Simulation summary

rhombohedral ordered Cd₀.₈Zn₀.₂Se (space group R3m) by r2SCAN => formation energy -0.77 eV per atom